Simulation summary

* a 5-layer stack of WSe2 in AbA BcB AbA BaB AcA stacking, sites lettered from the bottom, anions in capitals: HSE06 on r2SCAN+rVV10 geometries (remark: not checked against measurements) conduction band minimum relative to the vacuum above (at 0.53 of the way from Γ to K) -3.642 eV, share of the conduction band minimum on layer 1 from the bottom 6 %, share of the conduction band minimum on layer 2 from the bottom 16 %, share of the conduction band minimum on layer 3 from the bottom 37 %, share of the conduction band minimum on layer 4 from the bottom 32 %, share of the conduction band minimum on layer 5 from the bottom 8 %
* 5-layer stack of MoS2 in AbA BcB CbC BcB AbA stacking, stacking sequence read from the bottom up, capital letters denote anions: rev-vdW-DF2 with spin-orbit coupling (remark: not checked against measurements) conduction band minimum relative to the vacuum above (at 0.53 of the way from Γ to K) -4.552 eV, share of the conduction band minimum on layer 1 from the bottom 12 %, share of the conduction band minimum on layer 2 from the bottom 24 %, share of the conduction band minimum on layer 3 from the bottom 28 %, share of the conduction band minimum on layer 4 from the bottom 24 %, share of the conduction band minimum on layer 5 from the bottom 12 %
* few-layer WS2 (N = 5, stacking order AbA BcB AbA BcB AbA), stacking sequence read from the bottom up, capital letters denote anions: HSE06 on r2SCAN+rVV10 geometries (remark: not checked against measurements) conduction band minimum relative to the vacuum above (at K) -3.805 eV, share of the conduction band minimum on layer 1 from the bottom 0.00 %, share of the conduction band minimum on layer 2 from the bottom 0.00 %, share of the conduction band minimum on layer 3 from the bottom 100 %, share of the conduction band minimum on layer 4 from the bottom 0.00 %, share of the conduction band minimum on layer 5 from the bottom 0.00 %
* 5-layer stack of BN in Ab Bc Ca Ac Cb stacking, stacking sequence read from the bottom up, capital letters denote anions: rev-vdW-DF2 with spin-orbit coupling (remark: not checked against measurements) conduction band minimum relative to the vacuum above (at M) -1.657 eV, share of the conduction band minimum on layer 1 from the bottom 2 %, share of the conduction band minimum on layer 2 from the bottom 13 %, share of the conduction band minimum on layer 3 from the bottom 35 %, share of the conduction band minimum on layer 4 from the bottom 36 %, share of the conduction band minimum on layer 5 from the bottom 13 %